Calculated properties

* monoclinic Li₄PbMnO₆ (space group C2, monoclinic): r2SCAN+U energy above hull 31 meV/atom, density 5.51 g/cm³, formation energy with spin-orbit coupling -1.877 eV/atom
* orthorhombic Ca₆In₅Ge (space group Cmmm, orthorhombic): r²SCAN wavelength (dip in reflectance) 480 nm, reflectance (dip in reflectance) 51 %
* monoclinic Ag₄SiS₄ (space group C2, monoclinic): r²SCAN formation energy -0.29 eV per atom
* tetragonal CePt₂Ge₂ (space group P4/nmm, tetragonal): r²SCAN sizes of spin moments (with spin-orbit coupling, Ce) 0.92 μB